Calculated properties

Formula, Symmetry, Case, Method, Result, experiment
As2W, I4/mmm, -, MS2, minimum optical phonon frequency ω_min at the Γ point (imaginary modes negative) 123.1 cm^-1, -
BiClTe, P6_3mc, under biaxial strain of +1.5% in the (0001) plane, PET-OMat-S+D3(BJ) (machine-learned potential), strain energy 2.595 meV/atom; mean biaxial stress (tension positive) 0.813 GPa, -
MgO2Zn, R-3m, +3.6% [11-20]/[1-100] shear strain, CHGNet 0.3.0 (machine-learned potential), strain energy 2.778 meV/atom; τ 2.405 GPa, -
cubic O3SrTi, Pm-3m, pressurized to 16 GPa, GGA-PBEsol, minimum optical phonon frequency ω_min at the Γ point (imaginary modes negative) 130.3 cm^-1; ε_∞ (isotropic average) 6.198; orientationally averaged refractive index in the long-wavelength limit 2.490; n_e − n_o 0.000, "O3SrTi (Pm-3m) at ambient pressure: electronic permittivity = 6.2 (from n squared); O3SrTi (cubic, Pm-3m) at ambient pressure: refractive index = 2.409 (at 589 nm, synthetic); O3SrTi (phase not stated) at ambient pressure: size of the birefringence = 0.001 (single crystal, 99% 18O-substituted, ferroelectric, approximate low-temperature maximum, zero field, rotating analyzer)"